{"compound": "polar orthorhombic (Pca21) ZrO2 with Mg on 3.12% of the cation sites and compensating vacancies on 1.56% of the O sites", "system": "(111) film at 0% biaxial strain, one quasi-random Zr31MgO63 cell, single domain, axis 1 the long one and 3 along the polarization as counted from fluorite", "method": "r2SCAN+rVV10", "remark": "not checked against measurements", "e33 [C m⁻²]": -1.50, "e31 [C m⁻²]": -1.53, "e32 [C m⁻²]": -1.83, "e15 [C m⁻²]": -0.25, "e24 [C m⁻²]": 0.71}
{"compound": "gas-phase dissociation SeCl(NHMe)⁺ → Se(NHMe)⁺ + Cl", "method": "ωB97M-V//ωB97X-D3(BJ)", "remark": "not checked against measurements", "fragmentation energy at 0 K [eV]": 2.24}
{"compound": "amorphous HfO2 with 6.7 OH per nm²", "system": "surface O atom (bonded to 2 H and Hf; donating an H bond to F; 0.4 Å above the adsorbate-free surface's top heavy atom) beside intact adsorbed WF6, coverage 0.84 per nm²", "method": "r2SCAN on r2SCAN+rVV10 geometries", "remark": "one small patch, and a learned potential made the glass; partly dissociated, with a bond stretched by over 18%; a bond of the surface opens", "ground-state q_Bader(O) [e]": -1.31, "Bader atomic charge q(O) in the core-hole final state, hole charge counted [e]": -0.82}
{"compound": "β-Si₃N₄(0001) with surface group densities of 6.0 nm⁻² for NH₂ and 6.0 nm⁻² for NH", "system": "etch step (*N)2(*NH)SiH + HF(g) + H2O(g) → (*N)2(*NH)SiF + H2(g) + H2O(g) (HF replacing H, with H2O as the proton's relay), 1.50 nm² supercell", "method": "rev-vdW-DF2//r2SCAN+rVV10", "remark": "not checked against measurements", "coadsorption energy E_coads of both reactant molecules (negative = bound) [eV]": -1.22, "reaction energy ΔE_r (free reactants → free products) [eV]": -1.50, "adsorbed product complex energy with respect to the isolated reactants [eV]": -1.97, "ΔE for desorbing both volatile reaction products [eV]": 0.48}
{"compound": "amorphous-phase InGaZnO₄", "system": "O atom (bonded to 1 Ga and 3 Zn; 3.15 Å from the defect) at an O vacancy (charge 0; the missing O was bonded to 3 In and 1 Zn; nearest metals In at 1.7 Å, Zn at 1.7 Å, In at 2.3 Å, In at 2.6 Å and Ga at 3.6 Å)", "method": "r2SCAN meta-GGA", "remark": "such values missed their lab check; a learned potential made the glass", "¹⁷O QCC (C_Q) [MHz]": -2.84, "asymmetry η_Q of the quadrupole coupling tensor": 0.57}
{"compound": "reaction in which HF₂⁻ cleaves the Zr–N bond of Zr(OH)₃-NHZr(OH)₃, a model fragment of an oxidised zirconium nitride surface, in an aqueous medium", "system": "3 additional explicit water molecules, 1 M etchant, pathway in which the metal first binds the incoming group", "method": "ωB97M-V/C-PCM//B3LYP-D4", "remark": "this method missed its lab check; includes the metal's uptake of water; the metal may hold too few waters; forms with a further bridge, which can be much lower, were left out", "complexation free energy at 25 °C (reactant complex minus separated reactants) [kJ/mol]": -123.4, "first transition-state free energy referenced to the reactants at infinite separation (zirconium–fluorine bond formation, 25 °C) [kJ/mol]": -121.0, "free-energy difference at 25 °C (first intermediate, with the bond intact and a non-water entering group attached to the metal, minus separated reactants) [kJ/mol]": -205.5, "Gibbs free energy of TS2 (Zr–F bond formation) relative to the separated reactants at 25 °C [kJ/mol]": -183.1, "ΔG of the second intermediate vs. separated reactants (bond intact, new ligand other than H2O on the metal, 25 °C) [kJ/mol]": -284.5, "G_rel of the product complex (25 °C, reference: infinitely separated reactants) [kJ/mol]": -255.8}
{"compound": "elementary step *BH → *B + *H on Rh(111)", "method": "RPBE//rev-vdW-DF2", "activation energy (E_a) relative to the adsorbed reactant state [eV]": 0.60}
{"compound": "a-SiCN:H with 39 at.% H (modeled as Si₃₆N₂₂C₂₈H₅₄)", "system": "reaction Si-C + H2S → Si-SH + H-C of one molecule with one Si-C bond, attack at the Si of one SiN1C3 unit, 1.9 Å bond taken as typical, leaving C attached to 1 H and 3 Si at 104°, 110° and 121° to this bond", "method": "r2SCAN+rVV10", "remark": "this method missed its lab check on reaction energies; the glass is a bond-switching model", "reaction Gibbs energy at 25 °C and 1 bar partial pressure of each gas [eV]": 2.67, "reaction Gibbs energy at 400 °C and 1 bar partial pressure of each gas [eV]": 3.30, "reaction Gibbs energy at 900 °C and 1 bar partial pressure of each gas [eV]": 4.11}
{"compound": "CuAl₂", "space_group": "I4/mcm", "system": "off-center Cl on the Cu site", "method": "LAK + defect scattering theory", "remark": "not checked against measurements", "orientationally averaged specific residual resistivity (dilute limit) [μΩ cm per at.%]": 13.9}
{"compound": "GaAs", "system": "substitutional cobalt on the gallium site, defect charge -1, spin moment 3 μ_B, concentration 1·10²⁰ cm⁻³, neglecting scattering by free electrons and holes", "method": "HSE06 (partly with r2SCAN force constants) + T-matrix and Boltzmann transport", "remark": "the same calculation in r2SCAN missed its lab check on dopants that give free carriers; leaves out scattering by the defect's spin or reorientation; the change in the bonds probably reaches beyond the atoms calculated", "lattice thermal conductivity κ_L at 300 K in the mass-only approximation for defect scattering [W m-1 K-1]": 45.6}
{"compound": "wurtzite CoO(0001) with 5.7 bridging OH per nm² (a model of cobalt's native oxide)", "system": "reaction MoCl5 → MoCl4* + Cl*, 1.40 nm² cell", "method": "r2SCAN+rVV10", "remark": "not checked against measurements; its electronic state is in doubt; other bonds change too", "energy of the adsorbed products relative to the separated reactants, with surface annealing [eV]": -4.38}
{"compound": "initially clean diamond(100)-(2×1) with symmetric dimers after adsorption of 11.9 H atoms per nm²", "system": "surface unit cell of 1.01 nm²", "method": "r2SCAN+rVV10", "remark": "r2SCAN+rVV10's magnetism here may be an artefact", "mean Bader charge of added H bonded to 1 C [e]": -0.01, "d(H-C), mean for added H bonded to 1 C [Å]": 1.093}